First-principles data

Calculations on a substitutional Be impurity at the Zn site in orthorhombic ordered Mg$_{0.5}$Zn$_{0.5}$O (Pmc2$_1$) (chemically ordered alloy) with r²SCAN with HSE06 band edges + a polaron self-interaction correction (remark: such peaks were too low in GaN) yield a PL peak position for radiative electron capture by the +1 charge state of 2.13 eV.